DFT results

Q: What does DFT-PBEsol give for LaSc<sub>2</sub>Zn (P4mm)?
A: The (ρλ)_avg over directions is 15.99 10⁻¹⁶ Ω m², the (ρλ)_ab is 13.49 10⁻¹⁶ Ω m², the bulk resistivity × MFP, c direction is 25.38 10⁻¹⁶ Ω m², the Poisson's ratio ν<sub>H</sub> in the Hill approximation is 0.288, the aggregate compressional wave velocity V<sub>P</sub> is 4.137 km s⁻¹ and the polycrystalline shear wave velocity is 2.258 km s⁻¹.

Q: What does DFT-PBEsol give for Sr<sub>2</sub>CaAl (P4mm)?
A: The (ρλ)_avg over directions is 19.21 10⁻¹⁶ Ω m², the (ρλ)_ab is 20.70 10⁻¹⁶ Ω m², the bulk resistivity × MFP, c direction is 16.78 10⁻¹⁶ Ω m², the Poisson's ratio ν<sub>H</sub> in the Hill approximation is 0.246, the aggregate compressional wave velocity V<sub>P</sub> is 3.699 km s⁻¹ and the polycrystalline shear wave velocity is 2.148 km s⁻¹.

Q: What does SG4 give for LaHfIr<sub>2</sub> (P4/mmm)?
A: The (ρλ)_avg over directions is 9.803 10⁻¹⁶ Ω m², the (ρλ)_ab is 10.39 10⁻¹⁶ Ω m², the bulk resistivity × MFP, c direction is 8.801 10⁻¹⁶ Ω m², the Poisson's ratio ν<sub>H</sub> in the Hill approximation is 0.361, the aggregate compressional wave velocity V<sub>P</sub> is 3.813 km s⁻¹ and the polycrystalline shear wave velocity is 1.780 km s⁻¹.

Q: What does DFT-PBEsol give for VAlC2 (P3m1)?
A: The (ρλ)_avg over directions is 14.28 10⁻¹⁶ Ω m², the (ρλ)_ab is 15.39 10⁻¹⁶ Ω m², the bulk resistivity × MFP, c direction is 12.47 10⁻¹⁶ Ω m², the Poisson's ratio ν<sub>H</sub> in the Hill approximation is 0.332, the aggregate compressional wave velocity V<sub>P</sub> is 8.445 km s⁻¹ and the polycrystalline shear wave velocity is 4.236 km s⁻¹.

Q: What does DFT-r2SCAN give for Ru<sub>3</sub>Cu<sub>2</sub>Ag (P3m1)?
A: The (ρλ)_avg over directions is 7.346 10⁻¹⁶ Ω m², the (ρλ)_ab is 5.789 10⁻¹⁶ Ω m² and the bulk resistivity × MFP, c direction is 15.89 10⁻¹⁶ Ω m².

Task: estimate the DFT-PBEsol result for WMoGa (I4mm).
Answer: (ρλ)_avg over directions 9.429 10⁻¹⁶ Ω m², (ρλ)_ab 10.61 10⁻¹⁶ Ω m², bulk resistivity × MFP, c direction 7.715 10⁻¹⁶ Ω m², Poisson's ratio ν<sub>H</sub> in the Hill approximation 0.311, aggregate compressional wave velocity V<sub>P</sub> 5.291 km s⁻¹ and polycrystalline shear wave velocity 2.768 km s⁻¹

Task: estimate the DFT-PBEsol result for SrAuAg (P-6m2).
Answer: (ρλ)_avg over directions 17.47 10⁻¹⁶ Ω m², (ρλ)_ab 14.83 10⁻¹⁶ Ω m², bulk resistivity × MFP, c direction 27.16 10⁻¹⁶ Ω m², Poisson's ratio ν<sub>H</sub> in the Hill approximation 0.341, aggregate compressional wave velocity V<sub>P</sub> 2.974 km s⁻¹ and polycrystalline shear wave velocity 1.462 km s⁻¹

Q: What does DFT-PBEsol give for PdAuNiSn (P3m1)?
A: The (ρλ)_avg over directions is 12.10 10⁻¹⁶ Ω m², the (ρλ)_ab is 11.22 10⁻¹⁶ Ω m², the bulk resistivity × MFP, c direction is 14.35 10⁻¹⁶ Ω m² and the Poisson's ratio ν<sub>H</sub> in the Hill approximation is 0.447.

Q: What does DFT-PBEsol give for NiRh2 (I4/mmm)?
A: The (ρλ)_avg over directions is 3.767 10⁻¹⁶ Ω m², the (ρλ)_ab is 3.737 10⁻¹⁶ Ω m², the bulk resistivity × MFP, c direction is 3.829 10⁻¹⁶ Ω m², the Poisson's ratio ν<sub>H</sub> in the Hill approximation is 0.284, the aggregate compressional wave velocity V<sub>P</sub> is 6.238 km s⁻¹ and the polycrystalline shear wave velocity is 3.426 km s⁻¹.

Q: What does DFT-PBEsol give for WPtNi (I4mm)?
A: The (ρλ)_avg over directions is 7.217 10⁻¹⁶ Ω m², the (ρλ)_ab is 6.396 10⁻¹⁶ Ω m², the bulk resistivity × MFP, c direction is 9.710 10⁻¹⁶ Ω m², the Poisson's ratio ν<sub>H</sub> in the Hill approximation is 0.306, the aggregate compressional wave velocity V<sub>P</sub> is 5.015 km s⁻¹ and the polycrystalline shear wave velocity is 2.650 km s⁻¹.

Q: What does DFT-PBEsol give for TaPt<sub>2</sub>Cu (I4/mmm)?
A: The (ρλ)_avg over directions is 23.90 10⁻¹⁶ Ω m², the (ρλ)_ab is 27.88 10⁻¹⁶ Ω m², the bulk resistivity × MFP, c direction is 18.59 10⁻¹⁶ Ω m², the Poisson's ratio ν<sub>H</sub> in the Hill approximation is 0.334, the aggregate compressional wave velocity V<sub>P</sub> is 4.691 km s⁻¹ and the polycrystalline shear wave velocity is 2.345 km s⁻¹.

Task: estimate the DFT-PBEsol result for NbCu<sub>2</sub> (P6/mmm).
Answer: (ρλ)_avg over directions 15.55 10⁻¹⁶ Ω m², (ρλ)_ab 29.33 10⁻¹⁶ Ω m², bulk resistivity × MFP, c direction 8.017 10⁻¹⁶ Ω m², Poisson's ratio ν<sub>H</sub> in the Hill approximation 0.290, aggregate compressional wave velocity V<sub>P</sub> 5.779 km s⁻¹ and polycrystalline shear wave velocity 3.142 km s⁻¹

Q: What does DFT-PBEsol give for Mo2IrRh (I4/mmm)?
A: The (ρλ)_avg over directions is 7.362 10⁻¹⁶ Ω m², the (ρλ)_ab is 6.977 10⁻¹⁶ Ω m², the bulk resistivity × MFP, c direction is 8.278 10⁻¹⁶ Ω m², the Poisson's ratio ν<sub>H</sub> in the Hill approximation is 0.263, the aggregate compressional wave velocity V<sub>P</sub> is 6.309 km s⁻¹ and the polycrystalline shear wave velocity is 3.579 km s⁻¹.

Q: What does DFT-r2SCAN give for Rh<sub>2</sub>Cu<sub>3</sub> (R-3m) (lattice fixed to that of Au<sub>2</sub>Cu<sub>3</sub>)?
A: The (ρλ)_avg over directions is 9.854 10⁻¹⁶ Ω m², the (ρλ)_ab is 10.79 10⁻¹⁶ Ω m² and the bulk resistivity × MFP, c direction is 8.398 10⁻¹⁶ Ω m².

Task: estimate the DFT-PBEsol result for TiPt<sub>2</sub>Ag (I4/mmm).
Answer: (ρλ)_avg over directions 13.08 10⁻¹⁶ Ω m², (ρλ)_ab 16.66 10⁻¹⁶ Ω m², bulk resistivity × MFP, c direction 9.150 10⁻¹⁶ Ω m², Poisson's ratio ν<sub>H</sub> in the Hill approximation 0.317, aggregate compressional wave velocity V<sub>P</sub> 4.787 km s⁻¹ and polycrystalline shear wave velocity 2.476 km s⁻¹

Task: estimate the DFT-PBEsol result for Hf<sub>3</sub>Ni (P4/mmm).
Answer: (ρλ)_avg over directions 11.29 10⁻¹⁶ Ω m², (ρλ)_ab 11.58 10⁻¹⁶ Ω m², bulk resistivity × MFP, c direction 10.75 10⁻¹⁶ Ω m², Poisson's ratio ν<sub>H</sub> in the Hill approximation 0.307, aggregate compressional wave velocity V<sub>P</sub> 3.941 km s⁻¹ and polycrystalline shear wave velocity 2.079 km s⁻¹

Task: estimate the DFT-PBEsol result for NbPt<sub>3</sub> (I4/mmm).
Answer: (ρλ)_avg over directions 11.91 10⁻¹⁶ Ω m², (ρλ)_ab 12.08 10⁻¹⁶ Ω m², bulk resistivity × MFP, c direction 11.59 10⁻¹⁶ Ω m², Poisson's ratio ν<sub>H</sub> in the Hill approximation 0.312, aggregate compressional wave velocity V<sub>P</sub> 4.940 km s⁻¹ and polycrystalline shear wave velocity 2.584 km s⁻¹

Task: estimate the DFT-PBEsol result for YZrP<sub>2</sub> (R-3m).
Answer: (ρλ)_avg over directions 13.99 10⁻¹⁶ Ω m², (ρλ)_ab 13.83 10⁻¹⁶ Ω m², bulk resistivity × MFP, c direction 14.32 10⁻¹⁶ Ω m², Poisson's ratio ν<sub>H</sub> in the Hill approximation 0.243, aggregate compressional wave velocity V<sub>P</sub> 6.501 km s⁻¹ and polycrystalline shear wave velocity 3.787 km s⁻¹

Q: What does SG4 give for MgSc2Sn (P4/mmm)?
A: The (ρλ)_avg over directions is 15.10 10⁻¹⁶ Ω m², the (ρλ)_ab is 13.79 10⁻¹⁶ Ω m², the bulk resistivity × MFP, c direction is 18.63 10⁻¹⁶ Ω m², the Poisson's ratio ν<sub>H</sub> in the Hill approximation is 0.247, the aggregate compressional wave velocity V<sub>P</sub> is 5.243 km s⁻¹ and the polycrystalline shear wave velocity is 3.041 km s⁻¹.

Task: estimate the DFT-PBEsol result for TaIrAl (I4mm).
Answer: (ρλ)_avg over directions 11.20 10⁻¹⁶ Ω m², (ρλ)_ab 11.82 10⁻¹⁶ Ω m², bulk resistivity × MFP, c direction 10.13 10⁻¹⁶ Ω m², Poisson's ratio ν<sub>H</sub> in the Hill approximation 0.278, aggregate compressional wave velocity V<sub>P</sub> 5.075 km s⁻¹ and polycrystalline shear wave velocity 2.814 km s⁻¹

Q: What does DFT-PBEsol give for Ba<sub>2</sub>SrAg (P4mm)?
A: The (ρλ)_avg over directions is 27.20 10⁻¹⁶ Ω m², the (ρλ)_ab is 25.24 10⁻¹⁶ Ω m², the bulk resistivity × MFP, c direction is 32.22 10⁻¹⁶ Ω m², the Poisson's ratio ν<sub>H</sub> in the Hill approximation is 0.249, the aggregate compressional wave velocity V<sub>P</sub> is 2.498 km s⁻¹ and the polycrystalline shear wave velocity is 1.444 km s⁻¹.

Q: What does DFT-PBEsol give for MgIr2In (P4/mmm)?
A: The (ρλ)_avg over directions is 11.69 10⁻¹⁶ Ω m², the (ρλ)_ab is 11.98 10⁻¹⁶ Ω m², the bulk resistivity × MFP, c direction is 11.13 10⁻¹⁶ Ω m², the Poisson's ratio ν<sub>H</sub> in the Hill approximation is 0.293, the aggregate compressional wave velocity V<sub>P</sub> is 4.653 km s⁻¹ and the polycrystalline shear wave velocity is 2.518 km s⁻¹.

Q: What does DFT-PBEsol give for HfPt<sub>2</sub> (I4/mmm)?
A: The (ρλ)_avg over directions is 12.18 10⁻¹⁶ Ω m², the (ρλ)_ab is 11.60 10⁻¹⁶ Ω m², the bulk resistivity × MFP, c direction is 13.56 10⁻¹⁶ Ω m² and the Poisson's ratio ν<sub>H</sub> in the Hill approximation is 0.401.

Q: What does BEEF-vdW give for Ni2CuGa (I-4m2) (on the lattice of Ni2CuAl)?
A: The (ρλ)_avg over directions is 8.627 10⁻¹⁶ Ω m², the (ρλ)_ab is 10.45 10⁻¹⁶ Ω m² and the bulk resistivity × MFP, c direction is 6.394 10⁻¹⁶ Ω m².

Task: estimate the DFT-PBEsol result for Ba<sub>2</sub>SiAl (R3m).
Answer: (ρλ)_avg over directions 16.82 10⁻¹⁶ Ω m², (ρλ)_ab 13.45 10⁻¹⁶ Ω m², bulk resistivity × MFP, c direction 33.71 10⁻¹⁶ Ω m² and Poisson's ratio ν<sub>H</sub> in the Hill approximation 0.297

Q: What does DFT-PBEsol give for Hf<sub>2</sub>PdN (R-3m)?
A: The (ρλ)_avg over directions is 12.24 10⁻¹⁶ Ω m², the (ρλ)_ab is 9.642 10⁻¹⁶ Ω m², the Poisson's ratio ν<sub>H</sub> in the Hill approximation is 0.329, the aggregate compressional wave velocity V<sub>P</sub> is 4.665 km s⁻¹, the polycrystalline shear wave velocity is 2.355 km s⁻¹ and the elastic Debye temperature θ<sub>D</sub> is 319.5 K.

Task: estimate the DFT-PBEsol result for CaPd2Sn (R-3m).
Answer: (ρλ)_avg over directions 10.44 10⁻¹⁶ Ω m², (ρλ)_ab 8.990 10⁻¹⁶ Ω m², bulk resistivity × MFP, c direction 15.44 10⁻¹⁶ Ω m², Poisson's ratio ν<sub>H</sub> in the Hill approximation 0.247, aggregate compressional wave velocity V<sub>P</sub> 3.469 km s⁻¹ and polycrystalline shear wave velocity 2.011 km s⁻¹

Q: What does DFT-PBEsol give for LaScAsTe (R3m)?
A: The (ρλ)_avg over directions is 21.73 10⁻¹⁶ Ω m², the (ρλ)_ab is 17.00 10⁻¹⁶ Ω m², the bulk resistivity × MFP, c direction is 49.05 10⁻¹⁶ Ω m², the Poisson's ratio ν<sub>H</sub> in the Hill approximation is 0.258, the aggregate compressional wave velocity V<sub>P</sub> is 4.534 km s⁻¹ and the polycrystalline shear wave velocity is 2.590 km s⁻¹.

Q: What does DFT-PBEsol give for TiNbMoAl (P4mm)?
A: The (ρλ)_avg over directions is 23.43 10⁻¹⁶ Ω m², the (ρλ)_ab is 21.95 10⁻¹⁶ Ω m², the bulk resistivity × MFP, c direction is 27.07 10⁻¹⁶ Ω m², the Poisson's ratio ν<sub>H</sub> in the Hill approximation is 0.300, the aggregate compressional wave velocity V<sub>P</sub> is 6.222 km s⁻¹ and the polycrystalline shear wave velocity is 3.328 km s⁻¹.

Task: estimate the DFT-PBEsol result for Y<sub>2</sub>RuSi (P4/mmm).
Answer: (ρλ)_avg over directions 14.03 10⁻¹⁶ Ω m², (ρλ)_ab 16.54 10⁻¹⁶ Ω m², bulk resistivity × MFP, c direction 10.76 10⁻¹⁶ Ω m², Poisson's ratio ν<sub>H</sub> in the Hill approximation 0.321, aggregate compressional wave velocity V<sub>P</sub> 4.931 km s⁻¹ and polycrystalline shear wave velocity 2.532 km s⁻¹

Task: estimate the DFT-PBEsol result for TiCu<sub>2</sub>Al (P4mm).
Answer: (ρλ)_avg over directions 10.43 10⁻¹⁶ Ω m², (ρλ)_ab 10.78 10⁻¹⁶ Ω m², bulk resistivity × MFP, c direction 9.801 10⁻¹⁶ Ω m², Poisson's ratio ν<sub>H</sub> in the Hill approximation 0.349, aggregate compressional wave velocity V<sub>P</sub> 5.678 km s⁻¹ and polycrystalline shear wave velocity 2.733 km s⁻¹

Task: estimate the DFT-PBEsol result for Nb<sub>2</sub>CSb (R-3m).
Answer: (ρλ)_avg over directions 9.417 10⁻¹⁶ Ω m², (ρλ)_ab 9.386 10⁻¹⁶ Ω m², bulk resistivity × MFP, c direction 9.479 10⁻¹⁶ Ω m², Poisson's ratio ν<sub>H</sub> in the Hill approximation 0.370, aggregate compressional wave velocity V<sub>P</sub> 5.402 km s⁻¹ and polycrystalline shear wave velocity 2.453 km s⁻¹